crystal  space group  system  theory  remark  substitution energy [eV]
2H-niobium diselenide  -  Pt_Nb, 1 out of 8  r2SCAN-L  doubtful: it includes the strain energy of another functional's geometry  2.04
LaPt3Sn  P2  Ga substituting for Sn, 1 in 6  HSE06  doubtful: it includes the strain energy of another functional's geometry  -0.25
RhIrBaB2  I-4m2, no. 119  P_B, 1 out of 10  HSE06  -  -1.18
Au2YMg  Fm-3m, no. 225  Ni_Au, 1 out of 16  MACE-MPA-0 (machine-learned potential)  -  1.19
Al5Zn2Ta  C2/m, no. 12  Hf_Ta, 1 out of 4  r2SCAN  -  -0.48
La2Ir3CoSi4  P-4m2  Ba substituting for La, 1 in 6  GAM  -  2.53
distrontium cuprate  Immm, no. 71  Cl_O (next to 2 Cu), 1 out of 15  r2SCAN  -  2.42
Nb2CSi  P6_3/mmc, no. 194  Hf_Nb, 1 out of 16  PET-OMat-S (machine-learned potential)  -  -0.54
GaIrBa2N  P4/mmm, no. 123  Cs_Ba, 1 out of 12  r2SCAN  -  1.82
LiRb2AsO4  P2_1, no. 4  Sr_Rb (7-fold site), 1 out of 8  r2SCAN+D4  doubtful: it includes the strain energy of another functional's geometry  -0.16
SnGe  Cm  As substituting for Ge (next to 2 Ge and 2 Sn), 1 in 18  LDA  doubtful: it includes the strain energy of another functional's geometry  0.22
Hf2Ge3SiN8  Cm, no. 8  In_Ge (3-fold site), 1 out of 6  HSE06  doubtful: it includes the strain energy of another functional's geometry  2.03
IrSr4O6  R-3c, no. 167  vanadium atom occupying an iridium lattice site, 1 out of 4  PBEsol  -  -5.16
Nb6CN2  P312, no. 149  F_N (site 2 of 2), 1 out of 6  SevenNet-l3i5 (machine-learned potential)  -  0.87
TaHf3S7Se  P3m1, no. 156  Cl_S (site 4 of 7), 1 out of 28  optB88-vdW  doubtful: it includes the strain energy of another functional's geometry  -0.53
cubic Laves phase lanthanum dialuminide  Fd-3m, no. 227  Ge_Al, 1 out of 16  r2SCAN  -  -0.19
MgHf2Pd9  P4/mmm  Zn substituting for Pd (site 2 of 4), 1 in 18  rev-vdW-DF2  doubtful: it includes the strain energy of another functional's geometry  0.21
AuMg2Sr  Cmcm, no. 63  K_Sr, 1 out of 8  WC  doubtful: it includes the strain energy of another functional's geometry  1.22
Pt3Ir  Pm-3m, no. 221  Rh_Ir, 1 out of 8  r2SCAN+rVV10  -  -0.44
HgCdSSe  P3m1, no. 156  I_S (next to 4 Cd), 1 out of 9  r2SCAN+rVV10  -  0.78
GaRuV  I4mm, no. 107  Mo_V, 1 out of 9  HSE06  -  0.81
AlGa6P3As4  Cm, no. 8  Pb_Ga (site 3 of 6), 1 out of 18  AM05  doubtful: it includes the strain energy of another functional's geometry  1.95
HfGa2-type Al2Ti  -  Bi_Ti, 1 out of 8  r2SCAN-L  doubtful: it includes the strain energy of another functional's geometry  3.90
AgZrHf  P4/nmm, no. 129  Zn_Ag, 1 out of 8  HSE06  doubtful: it includes the strain energy of another functional's geometry  -0.21
beta-aluminium titanate  -  S_O (next to 2 Al and 1 Ti), 1 out of 30  HSE06  -  4.70
Zr2Hf4CN5  C2/m, no. 12  O_N (site 2 of 3), 1 out of 15  HSE06  -  -1.21
Co3Si  P63/mmc  Re substituting for Si, 1 in 6  OFR2  doubtful: it includes the strain energy of another functional's geometry  1.23
Cd3Mg3S4Te2  Cm, no. 8  In_Mg (site 1 of 3), 1 out of 9  r2SCAN  -  2.53
Ba3W2O9  R-3m  Ca substituting for Ba (site 1 of 2), 1 in 12  r2SCAN  -  0.51
La2Rh3ZnSi4  P-4m2  Au substituting for Rh (5-fold site), 1 in 12  MACE-MPA-0 (machine-learned potential)  -  0.86
Al4InRh5  P4/mmm, no. 123  Tl_Al (site 1 of 2), 1 out of 16  rev-vdW-DF2  doubtful: it includes the strain energy of another functional's geometry  3.47
Y4Sb3Bi  Pm-3m, no. 221  Te_Bi, 1 out of 4  r2SCAN  doubtful  -1.25